DFT results

* Nb₄WMo₃ (P4/mmm, #123): r²SCAN phonon-limited resistivity at 300 K 4.9 μΩ cm